K4ZnAsP (R3m) by rev-vdW-DF2 -> volume per atom 35 A^3/atom
ZnBi2Se4 (R-3m) by PBEsol+D3 -> volume per atom 25 A^3/atom
MnP2GeSe6 (C2) by PBE -> electron effective mass m* 1.32 m_e
PtNiTe2 (R3m), neutral Te interstitial, 28-atom cell, from the pure elements by MACE-MPA-0 (machine-learned potential) (remark: doubtful: it includes the strain energy of another functional's geometry) -> E_f 1.3 eV
platinum digermanide, (010) film, about 12 Å thick by r2SCAN -> WF 4.7 eV
K2Ag2TiTe4 (P4_2/mcm) by r2SCAN (remark: doubtful) -> directionally averaged hole effective mass (harmonic mean) 0.439 m_e
body-centered cubic rubidium, substitutional K atom, 1 in 32 by PBE -> density of electronic states g(E) within roughly 0.4 eV on either side of the Fermi level 0.888 states/eV per atom
CdZnSeTe(11-20) surface (R3m), 8.6 Å film by PBEsol -> calculated energy band gap 1.5 eV
Si2GeSn (Cm) by rev-vdW-DF2 -> volume per atom 25 A^3/atom
ScTaPt2(010) surface (Amm2), 8.7 Å film by PBE -> WF 3.9 eV
PtCu2(010) surface (P2_1/m), 5.4 Å film by r2SCAN -> WF 4.8 eV
Zr2SSe3 (Cm) by r2SCAN+D3(BJ) -> lattice parameter along the a axis 13.84 angstrom, b-axis length 3.761 angstrom, c 6.499 angstrom, density ρ 5.020 g/cm³, nearest-neighbor distance averaged over all atoms 2.624 angstrom, conventional unit cell angle β 118.0 deg